First-principles data

CsNbCl6 (cesium hexachloroniobate(V)) (R-3), temperature: 300, bands: hse06, carriers: holes, doping: 19 by AMSET (r2SCAN's bands fitted to HSE06's, with spin-orbit coupling) → Fröhlich scattering fraction for holes in the impurity-free crystal at 300 K 95 %, Fröhlich scattering rate for holes in the pristine material at 300 K 639.5 per ps, thermoelectric power from AMSET for 10¹⁹ holes/cm³ at 300 K 559 μV K⁻¹
(NF4)(HF2) (I-4m2) by r²SCAN → E_f -0.66 eV atom⁻¹
B2 lithium auride by r²SCAN → solar absorption efficiency of a flat surface 20 %, plasmonic quality factor −ε_1/ε_2 at 633 nm 1.58, optical reflectivity at a wavelength of 633 nm 82 %, visible light transmittance of a film 10 nm thick 27 %, variation of reflectance R with polarisation at 633 nm 0 points, intermediate principal plasma energy normalized to the largest 1
NaLi3Au2In2 (P-4m2), wavelength: 633, thickness: 10 by PBEsol, from the optical spectrum → plasma frequency of the conduction electrons 6.64 eV
ZnSb2O3Cl2 (Pnma) by r2SCAN+rVV10 → E_f -1.47 eV atom⁻¹
K4MgCl6 (R-3c) by r²SCAN → r2SCAN-calculated ε_inf 2.40
Na3SrB5O10 (P-1) by r2SCAN+rVV10 → static dielectric constant ε_0 7.0
ScSn4 (Cmcm) by PBEsol → E_f -0.30 eV atom⁻¹
Ca2Pd2Zn (Immm) by phonons alone in PBEsol, at 300 K → electron λ_mfp(300 K) 17.4 nm
Ca4NiO6 (R-3c) by r²SCAN → E_f -2.64 eV atom⁻¹
NaCl-type cerium nitride by r²SCAN → E_f -1.70 eV atom⁻¹ [experiment: formation enthalpy = -78 kcal/mol (298 K)]
Ba2AuSb (Fm-3m) by HSE06 (remark: without LO-TO splitting) → highest-frequency Γ mode without LO–TO splitting 95 cm^-1